HISS predicts that Ga on As's site near the interface of Al2O3 on In0.5Ga0.5As(110) (3.1 Å into the In0.5Ga0.5As from interface 1, the upper (110) face of In0.5Ga0.5As against Al2O3, at a site bonded to 2 Ga + 2 In) (remark: one site in one model; one charge is only metastable; the same calculation in HSE06 missed its lab check) has a +1/0 CTL relative to the In₀.₅Ga₀.₅As VBM of -0.01 eV, a 0/-1 CTL relative to the In₀.₅Ga₀.₅As VBM of 0.89 eV, a 0/-2 CTL relative to the In₀.₅Ga₀.₅As VBM of 0.90 eV and a -1/-2 CTL relative to the In₀.₅Ga₀.₅As VBM of 0.90 eV.